First-principles data

a substrate-free Hf0.5Zr0.5O2 film 6 cation layers thick, cut parallel to the (101) plane of the tetragonal P42/nmc crystal (indexed on a 3.6 × 3.6 × 5.2 Å cell, Hf and Zr in alternate planes, bare, 1 Be for Hf and 1 O vacancy per 45 Å² cell, dopants in the second cation layer) was studied in one-shot HSE06 on r2SCAN+rVV10 orbitals and geometries (remark: not checked against measurements; the doped film is only metastable), where its dopant solution energy per Be atom, wurtzite BeO consumed and monoclinic HfO2 released equals 1.240 eV per Be. Within r2SCAN on r2SCAN+rVV10 geometries, a vacuum-separated HfO2 (001) slab containing 6 cation layers and constructed from the monoclinic structure (space group P21/c) (unpassivated slab, 2×1 in-plane supercell, 1 Be in place of Hf and 1 missing O per 53 Å², dopants in the second cation plane) (remark: not checked against measurements) is found to have a dopant solution energy per Be atom, wurtzite BeO consumed and monoclinic HfO2 released of 1.834 eV per Be and a doping-induced change in the vacuum level difference (dopant-side surface minus opposite surface) of 0.49 eV. a free-standing (001) film of 6 cation layers cut from polar orthorhombic (Pca21) ZrO2 (polar axis c, 1×2 cell, with 2 × (OH⁻ added on the positive face and H⁺ added on the negative face), doped with 1 Be for Zr and 1 O vacancy per 53 Å² cell, dopants in the outermost cation layer at the polarization's positive face) was studied in PBEsol on r2SCAN+rVV10 geometries (remark: not checked against measurements; includes a lasting rearrangement of the host), where its dopant solution energy per Be atom, wurtzite BeO consumed and monoclinic ZrO2 released equals 0.858 eV per Be.